Formula; System; Theory; Shortest adsorbate-surface Ru-Ru bond length [Å]; d_min(C–Ru), adsorbate C to surface Ru [Å]; d_min(O–Ru), adsorbate O to surface Ru [Å]; Maximum Ru–C bond distance in the adsorbate [Å]; Length of the longest C-C bond within the adsorbed species [Å]; Maximum C–O bond distance in the adsorbate [Å]
Ru(C2H5)Cp(CO)2 adsorbed on Ru(10-15) precovered with 8.9 CO per nm²; simulation cell of 1.69 nm² in the surface plane; rev-vdW-DF2; 2.67; 2.12; 2.17; 2.31; 1.51; 1.27